Calculated properties

PBEsol ΔSCF on r2SCAN+rVV10 geometries gives a C atom (in a molecule with no bond to the surface; bonded to 2 H and 2 C; one of 2 alike) of intact adsorbed (benzene)(1,3-cyclohexadiene)ruthenium on a-SiO2 (4.1 OH/nm²) (coverage 0.69 per nm²) (remark: not checked against measurements; one small patch, and a learned potential made the glass; the surface is metastable, as it has a lower form) a core-level C 1s binding-energy shift (relative to C bonded to 2 H and 2 C in gaseous Ru(C6H6)(chd)) of -0.02 eV.